DD-r2SCANH with spin-orbit coupling run on SrBiO2Cl (space group Cmcm) finished: excess of the least direct gap over the band gap by DD-r2SCANH = 0.07 eV
r2SCAN+rVV10 run on (101) Ba3MgTl surface (space group Pmc2_1) finished: surface energy = 0.52 J/m2
r²SCAN run on Hf3Co2Zn3 (space group P-62m), (30-31) surface finished: surface energy = 1.95 J/m2
r²SCAN run on Sc5P4Se (space group I4/m) finished: surface energy of the lowest termination of the easiest face = 0.75 J/m², work function of the lowest termination of the easiest face = 3.78 eV
LDA run on Er3CuAl3Si2 (space group P-62m) finished: bulk modulus = 105 GPa
r²SCAN run on pyrochlore yttrium pyrogermanate, neutral O monovacancy finished: change of the net moment by a vacancy = 0.00 μB
r²SCAN run on Sr2SiTe2Se2 (space group P21/m), (10-1) surface finished: ionization energy = 4.36 eV
r²SCAN run on (021) ε-Cu3Sn surface (space group Pmmn) finished: work function = 4.46 eV
r²SCAN run on Sr2Pt7Ga12 (space group P-6) finished: net magnetic moment = 0.00 μB/atom
r²SCAN run on (10-14) LuScN2 surface (space group R-3m) finished: ionization energy = 3.42 eV
derived from HSE06, and from the study of doping limits (r2SCAN, against HSE06's band edges) run on Cu2S (space group P43212) finished: span between the two doping limits = 1.27 eV
r2SCAN+rVV10, against HSE06's band edges run on Sr2AuP (space group P2_1/m), W-for-P substitution finished: defect's donor level, below the conduction-band bottom = 0.32 eV, defect's deepest level, from the nearer band edge = 0.59 eV